Calculated properties

C on O's site next to interstitial H in HfO2 (space group Pca21) (in its lowest form at each charge) was studied in DFT-HSE06 (remark: not checked against measurements), where its ε(1−/3−) − Ev equals 4.95 eV, its pressure coefficient of the (-1/-3) transition level relative to the valence band maximum equals 15 meV/GPa and its linear pressure coefficient of E_CBM − ε(-1/-3) equals -7 meV/GPa. A C self-interstitial in 4H-SiC (total magnetization (μB): 1 for q = +1, 2 for q = 0) was studied in HISS (remark: the spin is unsure; this method missed its lab check), where its ε(1+/0) − Ev equals 1.74 eV and its Ec − ε(1+/0) equals 1.94 eV.